Simulation summary

At the optB88-vdW level, Cd3CoSe3S (Amm2) shows a net moment of 0.38 μB/atom.
According to HSE06@PBE, ordered MoS₁.₇₅Se₀.₂₅ (Pm, no. 6) has a calculated widest gap near the Fermi level of 1.259 eV and a calculated gap between filled and empty levels of 1.259 eV.